{"compound": "PbTe2", "space_group": "I4/mcm", "method": "r2SCAN+rVV10", "shear modulus [GPa]": 18, "Young's modulus [GPa]": 46}
{"compound": "Ba2Se3", "space_group": "C2/m", "method": "r2SCAN+rVV10", "density [g/cm³]": 5.05, "energy above competing phases [meV/atom]": 70, "cohesive energy [eV/atom]": 4.39}
{"compound": "MnGa2 (110) surface", "space_group": "P-1", "method": "r²SCAN", "surface energy [J/m2]": 0.96}
{"compound": "antimony trifluoride (100) surface", "space_group": "Ama2", "method": "r2SCAN+rVV10", "surface energy [J/m2]": 0.28}